Ag2CdMnCl6 [R3, #146] by PBEsol => max. atomic spin moment m_s 4.392 μB
V3Mn3O8 [R-3m, #166] by PBE+U => max. atomic spin moment m_s 4.570 μB
CrNbO4 [Cmmm], +2.25% uniaxial strain along [010], other dimensions held by r2SCAN => max. atomic spin moment m_s 2.850 μB
Y3Fe3Sb4 [Fdd2, #43] by PBE => max. atomic spin moment m_s 2.030 μB